Simulation summary

According to DFT-PBEsol, substitutional lithium on the carbon site in zinc blende carborundum (charge +1, 2 unpaired electrons, Li relaxed off the site, like an interstitial beside a vacancy) (remark: from a small supercell, whose images affect the defect strongly) has a Li–C distance for the 3 nearest C atoms among the neighbors of Li and of its initial site of 1.97 Å, a distance r(Li–Si) to the nearest Si (counting atoms neighbouring Li or its initial position) of 2.22 Å, a lithium–silicon separation (2nd–3rd closest Si atoms neighbouring Li or its initial position) of 2.25 Å, a Li–Si distance (4th to 5th nearest Si among the neighbors of Li and of its initial site) of 2.36 Å, an interatomic distance between Li and the 6th nearest of the silicon atoms neighboring it or its starting position of 2.38 Å and an interatomic distance between Li and the 7th nearest of the silicon atoms neighboring it or its starting position of 3.44 Å.